First-principles data

AlN, Al-site vanadium, charge -1, spin 3/2, about C1 symmetry, nucleus: Al with 4 N at 1.84 to 1.90 Å, 3.13 Å from the atom with the most spin
functional: PBEsol on HSE06 geometries
remark: the isotropic part lacks core polarization
a_iso(²⁷Al): 8.91 MHz
²⁷Al dipolar hyperfine coupling b (A∥ = a_iso + 2b): 0.65 MHz

α-Al2O3, Al-site Rh, charge -3, spin 1/2, about C1 symmetry, nucleus: Al with 6 O at 1.77 to 2.04 Å, 3.02 Å from the atom with the most spin
functional: r2SCAN on HSE06 geometries
remark: this charge is never the stable one; the isotropic part lacks core polarization
a_iso(²⁷Al): 6.69 MHz
²⁷Al dipolar hyperfine coupling b (A∥ = a_iso + 2b): 0.80 MHz

4H-SiC, defect pair of C-site F and Si-site Al, 4H polytype, charge +1, spin 1/2, on the hexagonal site of Si and the quasi-cubic site of C, about Cs symmetry, nucleus: Al with 3 C at 1.93 to 1.95 Å and 1 F at 1.95 Å, part of the defect, 3.43 Å from the atom with the most spin
functional: r2SCAN on HSE06 geometries
remark: this charge is never the stable one; the isotropic part lacks core polarization
a_iso(²⁷Al): 8.86 MHz
²⁷Al dipolar hyperfine coupling b (A∥ = a_iso + 2b): 2.81 MHz